crystal  system  functional  remark  out-of-plane polarization at the film center normalized to the bulk value [%]
short-circuited TiN(111)/Hf0.5Zr0.5O2(001)/TiN(111) capacitor with a polar Pca2_1 film and Ti-terminated electrodes  8 cation planes thick, ordered alloy, rock-salt TiN strained to fit the film, abrupt single-domain model, polarization counted from cubic fluorite, with 1/2 O removed and 1/2 N added for each outermost cation at its top interface, polarized toward the top interface  r2SCAN+rVV10  not checked against measurements; the film became distorted at an interface  93
zero-bias MIM junction of FE Hf0.5Zr0.5O2(111) (Pca2_1) with Ru(0001) on both sides  6 cation planes thick, ordered alloy, hcp Ru strained to fit the film, abrupt single-domain model, polarization counted from cubic fluorite, with In in place of all the outermost cations and 1/2 O removed for each outermost cation at its top interface, polarized away from the top interface  r2SCAN+rVV10  not checked against measurements  76
shorted capacitor of polar (Pca21) Hf0.5Zr0.5O2 (001) on Ti-ended TiN(111) and under Au(111)  8 cation planes thick, ordered alloy, rock-salt TiN and fcc Au strained to fit the film, abrupt single-domain model, polarization counted from cubic fluorite, polarized toward the top interface  r2SCAN+rVV10  not checked against measurements; an electrode reconstructed  136